- polar orthorhombic (Pca21) Hf0.5Zr0.5O2 with Ga on 12.5% of the cation sites and compensating vacancies on 3.12% of the O sites, (111) film at 0% biaxial strain, one quasi-random Hf14Zr14Ga4O62 cell, uniform polarization reversal with oxygen crossing the cation planes, through Pbcm: HSE06 on r2SCAN+rVV10 geometries (remark: includes an atom's hop to another site) calculated energy band gap (at the transition state) 5.15 eV
- antipolar orthorhombic (Pbca) HfO2 doped with 6.25 cat.% Y, charge-compensated by oxygen vacancies on 1.56% of the O sites, coherent with the (001) plane of the polar phase at +2% biaxial strain, in its own most stable orientation, one SQS supercell (Hf30Y2O63): r2SCAN+rVV10 (remark: not checked against measurements) calculated energy band gap (counting any defect levels) 4.36 eV
- antipolar orthorhombic (Pbca) ZrO2 doped with 12.5 cat.% Ga, charge-compensated by oxygen vacancies on 3.12% of the O sites, coherent with the (001) plane of the polar phase at +2% biaxial strain, in its own most stable orientation, one SQS supercell (Zr28Ga4O62): GGA-PBEsol (remark: not checked against measurements) calculated energy band gap (counting any defect levels) 3.54 eV
- NaTaO3 perovskite, P21/c phase, (111) film, biaxial strain of 0%: HSE06 on r2SCAN+rVV10 geometries (remark: not checked against measurements; functionals give different space groups) calculated energy band gap 4.26 eV